First-principles data

tetragonal Ca2Bi (space group #139), (001) facet, terminated by Ca over Bi, from the bulk band edges
functional: HSE06
EA: 2.36 eV

monoclinic CaLa2TiO6 (space group #14), (111) facet, terminated by O over O and 2 O, from the bulk band edges
functional: HSE06
EA: 1.73 eV